Simulation summary

Mn3Ni7 (space group C2/m, monoclinic); MACE-MPA-0 (machine-learned potential) (remark: not the ground state); enthalpy of formation: -0.10 eV/atom
Co5Ir2 (space group C2/m, monoclinic); BEEF-vdW (remark: doubtful: it includes the strain energy of another functional's geometry); enthalpy of formation: 0.10 eV/atom
CrPt2 (space group Cm, monoclinic); GGA-PBEsol (remark: doubtful); enthalpy of formation: -0.08 eV/atom
Hg2Cd2STe3 (space group Pmmm, orthorhombic); r²SCAN; enthalpy of formation: -0.24 eV/atom